First-principles data

monoclinic Cs6Au2I3Br (C2, no. 5)
functional: WC
remark: doubtful: it includes the strain energy of another functional's geometry
energy of mixing from Cs3AuI2 and Cs3AuBr2 in the Immm structure: 2.082 meV/atom